Formula & Symmetry & Theory & Remark & Energy of mixing from Ba2SeTe and Sr2SeTe in the R-3m structure [meV/atom] \\
\hline
Ba2Sr4Se3Te3 & C2/m & optB86b-vdW & doubtful: it includes the strain energy of another functional's geometry & 11.61 \\